Simulation summary

AsFe₄Sb (Imma) was studied in PET-OMat-S (machine-learned potential), where its lowest zone-center optical phonon frequency (negative if imaginary) equals 76.47 cm⁻¹.